| crystal | symmetry | functional | result |
|---|---|---|---|
| MoVW<sub>14</sub> | Cmmm | r2SCAN meta-GGA | mean Bader charge (V) 0.88 e; mean Bader charge (W) -0.07 e; mean Bader charge (Mo) 0.08 e |
| C<sub>13</sub>H<sub>12</sub>N<sub>2</sub>O<sub>5</sub> | P-1 | r2SCAN+rVV10 | mean Bader charge (C) 0.35 e; mean Bader charge (H) 0.07 e; mean Bader charge (O) -0.90 e; mean Bader charge (N) -0.44 e |
| Br<sub>8</sub>K<sub>2</sub>NpPu | P-1 | r2SCAN+U | mean Bader charge (K) 0.86 e; mean Bader charge (Np) 2.02 e; mean Bader charge (Pu) 1.97 e; mean Bader charge (Br) -0.71 e |
| TmAgP2Se6 | P-31c | r2SCAN+rVV10 | mean Bader charge (Ag) 0.36 e; mean Bader charge (Tm) 1.88 e; mean Bader charge (P) 0.43 e; mean Bader charge (Se) -0.52 e |
| In<sub>3</sub>Rb<sub>2</sub> | I4/mmm | r2SCAN meta-GGA | mean Bader charge (Rb) 0.71 e; mean Bader charge (In) -0.48 e |
| Y3Mg3RhAu2 | P-62m | r2SCAN meta-GGA | mean Bader charge (Y) 1.64 e; mean Bader charge (Mg) 1.38 e; mean Bader charge (Rh) -3.71 e; mean Bader charge (Au) -2.68 e |
| Cu2AgAu2 | P4/mbm | r2SCAN meta-GGA | mean Bader charge (Cu) 0.29 e; mean Bader charge (Ag) 0.22 e; mean Bader charge (Au) -0.40 e |
| C<sub>2</sub>MoSc | R-3m | r2SCAN meta-GGA | mean Bader charge (Sc) 1.70 e; mean Bader charge (Mo) 1.58 e; mean Bader charge (C) -1.64 e |
| TiAl14 | P42/mnm | r2SCAN meta-GGA | mean Bader charge (Ti) 0.79 e; mean Bader charge (Al) -0.06 e |
| CuF<sub>6</sub>FrNi | Imma | r2SCAN+U | mean Bader charge (Fr) 0.96 e; mean Bader charge (Cu) 1.73 e; mean Bader charge (Ni) 1.56 e; mean Bader charge (F) -0.71 e |
| AlClCu<sub>6</sub>O<sub>8</sub> | R-3m | r2SCAN meta-GGA | mean Bader charge (Cu) 1.22 e; mean Bader charge (Al) 2.57 e; mean Bader charge (Cl) -0.76 e; mean Bader charge (O) -1.14 e |
| Ni<sub>3</sub>Pt<sub>12</sub>Zn | P4/mmm | r2SCAN meta-GGA | mean Bader charge (Ni) 0.55 e; mean Bader charge (Pt) -0.21 e; mean Bader charge (Zn) 0.81 e |
| Bi3TaO7 | P-1 | r2SCAN meta-GGA | mean Bader charge (Bi) 1.96 e; mean Bader charge (Ta) 3.04 e; mean Bader charge (O) -1.28 e |
| C<sub>7</sub>H<sub>12</sub>AgNO<sub>3</sub>S | C2 | r2SCAN+rVV10 | mean Bader charge (Ag) 0.56 e; mean Bader charge (C) 0.48 e; mean Bader charge (O) -1.26 e; mean Bader charge (N) -1.31 e; mean Bader charge (H) 0.09 e; mean Bader charge (S) 0.06 e |
| AgLa<sub>2</sub>Pt | P4/mmm | r2SCAN meta-GGA | mean Bader charge (La) 1.42 e; mean Bader charge (Pt) -1.72 e; mean Bader charge (Ag) -1.13 e |
| CaCoY<sub>3</sub> | Pm-3m | r2SCAN meta-GGA | mean Bader charge (Ca) 1.04 e; mean Bader charge (Y) 0.77 e; mean Bader charge (Co) -3.37 e |
| Br<sub>5</sub>CsK<sub>2</sub>Mg | Immm | r2SCAN+rVV10 | mean Bader charge (Cs) 0.86 e; mean Bader charge (K) 0.85 e; mean Bader charge (Mg) 1.72 e; mean Bader charge (Br) -0.85 e |
| C9H14Cl6N2O4 | P21 | r2SCAN+rVV10 | mean Bader charge (C) 0.62 e; mean Bader charge (H) 0.20 e; mean Bader charge (O) -1.27 e; mean Bader charge (N) -1.14 e; mean Bader charge (Cl) -0.18 e |
| As<sub>2</sub>Hf | P4/nmm | r2SCAN meta-GGA | mean Bader charge (Hf) 1.78 e; mean Bader charge (As) -0.89 e |
| Al<sub>2</sub>Cu<sub>3</sub>Pt<sub>3</sub> | Pmmm | r2SCAN meta-GGA | mean Bader charge (Pt) -1.41 e; mean Bader charge (Cu) 0.06 e; mean Bader charge (Al) 2.03 e |
| Ge<sub>3</sub>Se<sub>4</sub> | C2/m | r2SCAN meta-GGA | mean Bader charge (Ge) 0.79 e; mean Bader charge (Se) -0.59 e |
| MnPt<sub>7</sub>Sb<sub>2</sub> | I4/mmm | r2SCAN meta-GGA | mean Bader charge (Mn) 1.14 e; mean Bader charge (Pt) -0.44 e; mean Bader charge (Sb) 0.98 e |
| InSb<sub>3</sub>Te<sub>4</sub>Y<sub>8</sub> | R-3m | r2SCAN+rVV10 | mean Bader charge (Y) 1.69 e; mean Bader charge (In) -2.04 e; mean Bader charge (Sb) -1.85 e; mean Bader charge (Te) -1.48 e |
| CaGaPd<sub>2</sub> | R-3m | r2SCAN meta-GGA | mean Bader charge (Ca) 1.41 e; mean Bader charge (Pd) -0.83 e; mean Bader charge (Ga) 0.25 e |
| CaCu<sub>3</sub>Ir<sub>4</sub>O<sub>12</sub> | Im-3 | r2SCAN meta-GGA | mean Bader charge (Ca) 1.63 e; mean Bader charge (Cu) 1.21 e; mean Bader charge (Ir) 1.76 e; mean Bader charge (O) -1.02 e |
| Ni12NdB6 | Cmc21 | r2SCAN meta-GGA | mean Bader charge (Nd) 1.73 e; mean Bader charge (Ni) 0.00 e; mean Bader charge (B) -0.29 e |
| Au<sub>2</sub>PdSn | F-43m | r2SCAN meta-GGA | mean Bader charge (Au) -0.30 e; mean Bader charge (Pd) -0.20 e; mean Bader charge (Sn) 0.80 e |
| ordered Mg<sub>0.5</sub>Hg<sub>0.5</sub>Te | R3m | r2SCAN+rVV10 | mean Bader charge (Mg) 1.60 e; mean Bader charge (Hg) 0.18 e; mean Bader charge (Te) -0.89 e |
| AlPd<sub>5</sub>Sb | P4/mmm | r2SCAN meta-GGA | mean Bader charge (Pd) -0.52 e; mean Bader charge (Al) 1.98 e; mean Bader charge (Sb) 0.62 e |
| MnNi<sub>3</sub>Te<sub>8</sub> | C2/m | r2SCAN+rVV10 | mean Bader charge (Ni) 0.10 e; mean Bader charge (Mn) 0.79 e; mean Bader charge (Te) -0.14 e |
| Cr<sub>2</sub>GaO<sub>7</sub>Sr<sub>2</sub>Y | Ima2 | r2SCAN+U | mean Bader charge (Sr) 1.61 e; mean Bader charge (Y) 2.16 e; mean Bader charge (Ga) 1.84 e; mean Bader charge (Cr) 1.36 e; mean Bader charge (O) -1.42 e |
| Mn<sub>3</sub>PdS<sub>6</sub> | R-3 | r2SCAN meta-GGA | mean Bader charge (Mn) 1.33 e; mean Bader charge (Pd) 0.45 e; mean Bader charge (S) -0.74 e |